{"compound": "substrate-free HfO2 film 6 cation layers thick, cut parallel to the (100) plane of the monoclinic P21/c crystal", "system": "lateral cell dimensions optimized, as-cut areas used, no adsorbates", "method": "r2SCAN+rVV10", "remark": "not checked against measurements", "average net cation charge from Bader analysis in cation layer 1 from the surface, mean of both surfaces [e]": 2.57, "average net cation charge from Bader analysis in cation layer 2 from the surface, mean of both surfaces [e]": 2.64, "average net cation charge from Bader analysis in cation layer 3 from the surface, mean of both surfaces [e]": 2.65}